Simulation summary

According to AM05+SOC, TaAg2Ga3 (P4mm) (remark: doubtful) has a DOS near EF (about ±0.2 eV) of 0.434 states/eV per atom. At the r2SCAN+SOC level, monoclinic SnPbGe3Si3 (Pm, monoclinic) ((001) in-plane biaxial strain of -1%) shows a DOS near EF (about ±0.2 eV) of 0.043 states/eV per atom. According to HSEsol, tetragonal Cd4Co (I4/m, tetragonal) ((001) in-plane biaxial strain of +2.25%) has a DOS near EF (about ±0.2 eV) of 0.268 states/eV per atom, an energy relative to the unstrained structure of 5.115 meV atom⁻¹ and a mean in-plane stress (negative in compression) of 1.879 GPa. According to SCAN, hexagonal SrAgSi (P6_3/mmc, hexagonal) has a DOS near EF (about ±0.2 eV) of 0.757 states/eV per atom.